Simulation summary

With r2SCAN, we obtain for ScRuCuGa (F-43m) a plasma energy ħω_p of 5.47 eV, a Fermi velocity vF (rms) of 5.70 ×10⁵ m/s and a ρ·λ of 9.48 ×10⁻¹⁶ Ω m².
Calculations on NaC10NF14 (P-1) with r2SCAN + spin-orbit coupling yield an electronic band gap at the r2SCAN+SOC level of 4.00 eV.
Calculations on LiBaVF6 (C2) with r2SCAN+U yield a volume per atom of 14.8 Å3/atom.
With HSE06, we obtain for C32H36N2 (P-1) a calculated band-gap energy of 2.13 eV.
Calculations on BaCuF5 (Immm) with r2SCAN yield a slope of Eg versus pressure of -36.9 meV/GPa, a calculated volumetric deformation potential of the energy gap of 1.91 eV, a calculated change in the smallest direct energy gap per unit volumetric strain of 1.85 eV and a bulk modulus B of 51.7 GPa.
Calculations on La2Ni3AgSi4 (P-4m2) with r2SCAN yield an elastic stiffness constant C11 of 217 GPa, an elastic stiffness constant C12 of 58.2 GPa, an elastic stiffness constant C13 of 92.4 GPa, an elastic stiffness constant C33 of 196 GPa, an elastic stiffness constant C44 of 85.6 GPa and an elastic stiffness constant C66 of 49.3 GPa.
Calculations on ZrTa2Nb3 (P4/mmm) with r2SCAN yield an unscreened intraband plasma energy of 6.43 eV, a lowest bare plasma energy over all polarisations of 4.90 eV, a lowest plasmon energy of 13.30 eV, a plasmonic quality factor −ε1/ε2 at 633 nm of 0.48, a percentage of solar radiation absorbed by an opaque slab of 31 % and a T_vis of a 10 nm film of 32 %.
Calculations on K3Tl5Br8 (R-3m) with r2SCAN+rVV10 yield a volume per atom of 35.7 Å3/atom.